HSE06 on r²SCAN geometries run on amorphous indium gallium zinc oxide with an atomic ratio of In:Ga:Zn = 3:1:2, In atom (bonded to 5 O; 2.51 Å from the defect) at interstitial H (charge +1; as a hydroxyl; nearest metals Zn at 2.4 Å, In at 2.5 Å, Zn at 2.7 Å, In at 2.8 Å and Ga at 2.8 Å) (remark: such values missed their lab check, which had only other elements; a learned potential made the glass) finished: quadrupole coupling C_Q of ¹¹⁵In = -196 MHz
r²SCAN with semicore states run on amorphous In-Zn oxide (In:Zn = 5:1), In atom (bonded to 6 O at 2.04 to 2.41 Å), defect-free, quenched sample 7 (remark: such values missed their lab check, which had only other elements; a learned potential made the glass) finished: quadrupole coupling C_Q of ¹¹⁵In = -294 MHz
DFT-r2SCAN run on amorphous indium gallium zinc oxide with an atomic ratio of In:Ga:Zn = 3:2:1, In atom (bonded to 6 O; 3.77 Å from the defect) at interstitial H (charge +1; as a hydroxyl; nearest metals Ga at 2.4 Å, In at 2.6 Å, Ga at 2.7 Å, Ga at 2.7 Å and In at 3.2 Å) (remark: such values missed their lab check, which had only other elements; a learned potential made the glass) finished: quadrupole coupling C_Q of ¹¹⁵In = -261 MHz, field-gradient asymmetry η = 0.59
DFT-r2SCAN run on amorphous ternary oxide containing indium and gallium in a mole ratio of 3 to 1, In atom (bonded to 6 O; 3.49 Å from the defect) at interstitial H (charge -1; as a hydroxyl; nearest metals In at 2.6 Å, In at 2.6 Å, In at 2.9 Å, In at 3.2 Å and In at 3.5 Å) (remark: such values missed their lab check, which had only other elements; a learned potential made the glass; metals trap two of the electrons, and in HSE06 such forms are almost never as stable as charge +1) finished: quadrupole coupling C_Q of ¹¹⁵In = 269 MHz, field-gradient asymmetry η = 0.42
HSE06 on r²SCAN geometries run on amorphous indium gallium zinc oxide with an atomic ratio of In:Ga:Zn = 2:1:3, In atom (with a share of the trapped electrons; neighbours O at 2.13, 2.36, 2.37 and 2.41 Å; nearest metal Zn at 3.17 Å; 2.02 Å from the defect) at an O vacancy (charge 0; the missing O was bonded to 2 In and 1 Zn; nearest metals In at 2.0 Å, Zn at 2.3 Å, In at 2.6 Å, Zn at 2.6 Å and In at 3.0 Å) (remark: such values missed their lab check, which had only other elements; a learned potential made the glass; it may ionize in a larger cell) finished: quadrupole coupling C_Q of ¹¹⁵In = -254 MHz, field-gradient asymmetry η = 0.29
LAK on r²SCAN geometries run on amorphous indium gallium zinc oxide with an atomic ratio of In:Ga:Zn = 2:1:2, In atom (bonded to 5 O; 3.42 Å from the defect) at an O vacancy holding one H (charge +1; as H on metal; the missing O was bonded to 1 Ga and 3 Zn; nearest metals Zn at 2.0 Å, Zn at 2.2 Å, Ga at 2.3 Å, Zn at 2.7 Å and Zn at 3.3 Å) (remark: such values missed their lab check, which had only other elements; a learned potential made the glass) finished: quadrupole coupling C_Q of ¹¹⁵In = 157 MHz
LAK on r²SCAN geometries run on amorphous ternary oxide containing indium and gallium in a mole ratio of 1 to 2, In atom (bonded to 6 O; to 5 O without the defect; 2.80 Å from the defect) at interstitial H (charge -1; as a hydroxyl; nearest metals Ga at 2.4 Å, Ga at 2.5 Å, Ga at 2.6 Å, Ga at 2.6 Å and In at 2.8 Å) (remark: such values missed their lab check, which had only other elements; a learned potential made the glass; metals trap two of the electrons, and in HSE06 such forms are almost never as stable as charge +1; includes a lasting rearrangement of the glass; the sign means little, as η is near 1) finished: quadrupole coupling C_Q of ¹¹⁵In = -232 MHz
LAK on r²SCAN geometries run on InGaZnO4 in the amorphous phase, In atom (bonded to 4 O and 1 H; to 6 O without the defect; 1.91 Å from the defect) at an O vacancy with one H 4.0 Å away (charge -1; as H on metal; the missing O was bonded to 1 In, 1 Ga and 1 Zn; the metals nearest to the vacant site are Ga at 1.4 Å, In at 1.7 Å, Zn at 2.2 Å, Zn at 3.3 Å and In at 3.5 Å) (remark: such values missed their lab check, which had only other elements; a learned potential made the glass; metals trap two of the electrons, and in HSE06 such forms are almost never as stable as charge +1) finished: quadrupole coupling C_Q of ¹¹⁵In = 120 MHz
HSE06 on r²SCAN geometries run on amorphous In-Ga-Zn oxide (In:Ga:Zn = 10:1:1), In atom (bonded to 5 O; 3.15 Å from the defect) at interstitial H (charge +1; as a hydroxyl; nearest metals In at 2.4 Å, In at 2.6 Å, In at 2.7 Å, In at 2.8 Å and In at 3.1 Å) (remark: such values missed their lab check, which had only other elements; a learned potential made the glass) finished: quadrupole coupling C_Q of ¹¹⁵In = -169 MHz
DFT-r2SCAN run on amorphous ternary oxide containing indium and zinc in a mole ratio of 2 to 1, In atom (bonded to 5 O; to 6 O without the defect; 2.39 Å from the defect) at an O vacancy (charge 0; the missing O was bonded to 3 In and 1 Zn; nearest metals In at 1.2 Å, In at 2.2 Å, In at 2.4 Å, Zn at 2.6 Å and In at 3.6 Å) (remark: such values missed their lab check, which had only other elements; a learned potential made the glass; it may ionize in a larger cell) finished: quadrupole coupling C_Q of ¹¹⁵In = 261 MHz, field-gradient asymmetry η = 0.81
LAK on r²SCAN geometries run on amorphous indium gallium zinc oxide with an atomic ratio of In:Ga:Zn = 4:1:1, In atom (bonded to 6 O; to 5 O without the defect; 1.99 Å from the defect) at an O vacancy (charge +2; the missing O was bonded to 2 In and 1 Ga; nearest metals In at 2.0 Å, Ga at 2.1 Å, In at 2.7 Å, Zn at 3.1 Å and Ga at 3.1 Å) (remark: such values missed their lab check, which had only other elements; a learned potential made the glass) finished: quadrupole coupling C_Q of ¹¹⁵In = 144 MHz
LAK on r²SCAN geometries run on amorphous ternary oxide containing indium and zinc in a mole ratio of 1 to 1, In atom (bonded to 5 O at 2.06 to 2.19 Å), quenched sample no. 7, free of defects (remark: such values missed their lab check, which had only other elements; a learned potential made the glass; the sign means little, as η is near 1) finished: quadrupole coupling C_Q of ¹¹⁵In = -76 MHz